First-principles data

[PET-OMat-S (machine-learned potential)] tetragonal Np₂Pd₂In (space group P4/mbm), Sn dopant on an In site, 1 in 6 (remark: not the ground state): substitution energy = -0.38 eV
[PET-OMat-S (machine-learned potential)] monoclinic Ba₂In₂O₅ (space group C2/c), Pb dopant on an In site, 1 in 8: substitution energy = 1.57 eV